First-principles data

compound	space group	case	method	result
Cs4NaGeWO3F9	#160	-	r2SCAN	magnetization M 0.00 μB/atom
K2Sc3InSe6	C2/m	neutral Se vacancy, Se-rich	r2SCAN	formation enthalpy 3.91 eV
LiAsTeO6	#146	-	r2SCAN	magnetization M 0.00 μB/atom
HfNb3Se2	P4mm	-	r2SCAN+rVV10	bulk modulus 76 GPa